Simulation summary

TiMoSi (Pnma), (001) facet, 16.1 Å slab by PBEsol → density of states within about 0.2 eV of the Fermi level 0.602 states/eV per atom
CsRbH₂BrCl₃ (C2) by r2SCAN → mean electron mass 0.42 m_e
VRu₃ (Pm3̄m), (111) facet, 10.8 Å slab by rMS-RPBEl (remark: doubtful: it includes the strain energy of another functional's geometry) → surface energy 2.44 J/m2
GaAl5N3P3 (P3m1) by r²SCANh (remark: doubtful: the cell isn't fully relaxed) → theoretical widest gap near the Fermi level 0.378 eV, theoretical gap between filled and empty levels 0.378 eV
BaIn₂S₂Se₂ (Cccm), phosphorus substitutional on sulfur, substitution level 1/8 by HSE03 → theoretical gap between filled and empty levels 1.184 eV, net spin moment of the cell 1 μB, largest spin moment on one atom 0.518 μB
Ba₂MgAu (P4/mmm), (110) facet, 11.4 Å slab by SCAN+rVV10 → theoretical band gap 0.00 eV
Ca₄Al₃GaAs₄O₄ (Cm) by LDA (remark: doubtful: it includes the strain energy of another functional's geometry) → energy of mixing from CaAlAsO and CaGaAsO in the P63mc structure 0.739 meV/atom
NbRh2Cu (P4/mmm), neutral Nb-on-Cu antisite, 32-atom cell by GAM → density of states within about 0.4 eV of the Fermi level 0.497 states/eV per atom
FePt₂Ni (P4/mmm), cadmium substitutional on nickel, Cd doping level: 25% by LAK → density of states within about 0.4 eV of the Fermi level 0.564 states/eV per atom, spin polarisation near the Fermi level -59.28 %, net spin moment of the cell 19.78 μB, largest spin moment on one atom 3.507 μB
Mn2GeI6, sheet by r²SCAN+rVV10 → electron affinity 3.49 eV
24R-SiC (R3m), Be substituting for Si (site 4 of 8), 12.5% Be by r2SCAN → lattice constant a 3.061 Å, lattice constant c 60.83 Å, mean distance from the doped site to its 4 nearest neighbours 1.931 Å, change in volume per atom -0.467 %
Ga2Al5As7 (Cm), neutral As interstitial, 42-atom cell by HSE06 → theoretical widest gap near the Fermi level 1.159 eV, theoretical gap between filled and empty levels 1.159 eV, net spin moment of the cell 1 μB, largest spin moment on one atom 0.326 μB
MnFe3 (P63/mmc), (0001) surface, 5.8 Å film by PBEsol+DMFT → largest lasting moment of a d shell in the paramagnet 3.789 μB, largest instantaneous moment of a d shell 3.891 μB
Sr2Ag4SbAs3 (C222), Sn substituting for As (8-fold site), 1 in 9 by HISS → density of states within about 0.4 eV of the Fermi level 0.195 states/eV per atom
Ti₅Nb₃C₄ (Cm), neutral boron interstitial defect, simulation box of 24 atoms by PBEsol → density of states within about 0.4 eV of the Fermi level 0.552 states/eV per atom
InGa₄Al₃N₈ (Cm), neutral vacancy on the aluminum sublattice (site 2 of 3), pure-element reservoirs, 32-atom supercell by r2SCAN → defect formation energy 9.22 eV
Ti₄SnTe₈ (R3̄m), neutral nitrogen interstitial defect, pure-element reservoirs, 26-atom supercell by HSE06 (remark: doubtful: it includes the strain energy of another functional's geometry) → defect formation energy -1.08 eV
SrRhNiGa2 (I-4m2), (100) surface, 8.2 Å film by PBEsol → density of states within about 0.2 eV of the Fermi level 0.566 states/eV per atom
CsRbSr₂Sb₂ (P4mm) by PBEsol+D3(BJ) → mean electron mass 0.21 m_e
K2Pb2Ge2O7 (P-3), (10-10) surface, 15.0 Å film by r2SCAN → surface energy 0.67 J/m2
Sc₂Zr₂N₃, (001) surface slab, film thickness ~11 Å, plane indexed on the ordered lattice, Ti replacing the outermost Zr atoms by HSE06 → net moment 0.23 μB/atom
Hf₃TiS₂Se₆ (P3m1), bismuth substitutional on selenium (site 4 of 6), substitution level 1/18 by HSE06+D3(BJ) → theoretical gap between filled and empty levels 0.000 eV
K₂IrCl₂Br₄ (C2/m), (001) facet, 17.5 Å slab by r2SCAN → density of states within about 0.2 eV of the Fermi level 0.437 states/eV per atom, spin polarisation near the Fermi level -89.14 %, largest spin moment on one atom 0.598 μB
C49 TiSi₂, neutral vacancy on the silicon sublattice (8-fold site), simulation box of 30 atoms by AM05 → density of states within about 0.4 eV of the Fermi level 0.335 states/eV per atom